Computed values

Task: estimate the PBEsol+DMFT result for tetragonal ordered WMn2Ge0.5Si0.5 (P4/mmm).
Answer: calculated band gap 0.00 eV

Task: estimate the HSE12s result for tetragonal Ba4Zn (I4/m).
Answer: calculated band gap 0.00 eV

Task: estimate the HSE06 hybrid DFT result for the (110) face of tetragonal CoNi2Pd (P4/mmm) (9.1 Å thick film).
Answer: calculated band gap 0.00 eV

Q: What does DFT-LDA give for Ba2AuSe (Pmmn)?
A: The calculated band gap is 0.00 eV.

Task: estimate the HSEsol result for the (0001) face of trigonal Nb2Ta6Ti (P-3m1) (17.0 Å thick film).
Answer: calculated band gap 0.00 eV

Task: estimate the MS-PBEl result for a (010) film of BeZnS2 (about 12 Å thick ({10-10} on the underlying hexagonal axes)).
Answer: calculated band gap 3.55 eV

Task: estimate the r2SCAN meta-GGA result for hexagonal YGaO3 (P63cm).
Answer: calculated band gap 3.61 eV

Task: estimate the DFT-LDA result for Pt2In3 (P-3m1).
Answer: calculated band gap 0.00 eV

Task: estimate the GLLB-SC result for monoclinic MgSSe2Te3Zn5 (Pm).
Answer: calculated band gap 1.92 eV

Q: What does HSE06 hybrid DFT give for monoclinic NiPdPt2Zr4 (Pm)?
A: The calculated band gap is 0.00 eV.

Q: What does HISS give for the (100) face of monoclinic Fe2Ir5Ni2 (C2/m) (10.5 Å thick film) (remark: not the ground state)?
A: The calculated band gap is 0.00 eV.

Q: What does HSE06 hybrid DFT give for the (010) face of orthorhombic O3VZn (Cmcm) (10.2 Å thick film)?
A: The calculated band gap is 3.24 eV.

Task: estimate the HSE12 result for the (110) surface of Rh2NiSn (Fm-3m) (6.5 Å film).
Answer: calculated band gap 0.00 eV

Q: What does MS1 give for a (110) film of CdLu (roughly 13 Å in thickness, outermost Cd sites occupied by Hg)?
A: The calculated band gap is 0.00 eV.

Task: estimate the HISS result for orthorhombic NbNi4Rh2W (Cmmm).
Answer: calculated band gap 0.00 eV

Task: estimate the HSE06 hybrid DFT result for a (001) film of Ca4NSn2 (around 7 Å in thickness, indices relative to the ordered structure's axes, outermost Ca exchanged for Mg).
Answer: calculated band gap 0.00 eV

Task: estimate the MS0 result for the (110) face of tetragonal Fr4HfTe4 (I-42m) (21.9 Å thick film).
Answer: calculated band gap 2.49 eV

Q: What does DFT-LDA give for Hf2PdNiSi2 (R3m)?
A: The calculated band gap is 0.57 eV.

Task: estimate the PBEsol+DMFT result for Fe5Ge3 (Im-3m).
Answer: calculated band gap 0.00 eV

Task: estimate the r2SCAN meta-GGA result for a (001) film of MgZrSn (about 8 Å thick (on the ordered crystal's own axes), with Pb for the outermost Sn).
Answer: calculated band gap 0.00 eV

Task: estimate the DFT (PBEsol) result for the (001) face of orthorhombic AgAl (Pmmn) (4.7 Å thick film).
Answer: calculated band gap 0.00 eV

Task: estimate the DFT-LDA result for Ga3Al2N2P3 (Cm) (remark: doubtful: the gap is so narrow that the bands may be crossed or inverted).
Answer: calculated band gap 0.09 eV

Task: estimate the DFT-LDA result for orthorhombic Al3GeW2 (Amm2).
Answer: calculated band gap 0.00 eV

Q: What does HSE06 hybrid DFT give for the (001) face of tetragonal O6Rh2W (P4_2/mnm) (13.5 Å thick film)?
A: The calculated band gap is 0.69 eV.